{"compound": "amorphous InGaZnO4 with a low mass density of 5.53 g cm⁻³", "system": "Zn atom (bonded to 4 O; 2.50 Å from the defect) at an O vacancy (charge 0; the missing O was bonded to 1 Ga and 2 Zn; nearest metals Zn at 1.7 Å, Ga at 1.9 Å, Zn at 2.5 Å, Zn at 3.3 Å and Ga at 3.8 Å)", "method": "LAK on r2SCAN geometries", "remark": "such values missed their lab check; a learned potential made the glass; it may ionize in a larger cell", "⁶⁷Zn NQCC (C_Q) [MHz]": -31.4}
{"compound": "amorphous In-Ga-Zn oxide (In:Ga:Zn = 1:1:4)", "system": "Zn atom (bonded to 5 O; 3.81 Å from the defect) at interstitial H (charge +1; as a hydroxyl; nearest metals Zn at 2.5 Å, Zn at 2.5 Å, Zn at 2.6 Å, Zn at 2.7 Å and Ga at 3.2 Å)", "method": "LAK on r2SCAN geometries", "remark": "such values missed their lab check; a learned potential made the glass", "⁶⁷Zn NQCC (C_Q) [MHz]": 18.4}
{"compound": "amorphous In-Ga-Zn oxide (In:Ga:Zn = 1:1:2)", "system": "Zn atom (bonded to 4 O at 1.95 to 2.01 Å), defect-free, quenched sample 3", "method": "LAK on r2SCAN geometries", "remark": "such values missed their lab check; a learned potential made the glass", "⁶⁷Zn NQCC (C_Q) [MHz]": 14.3}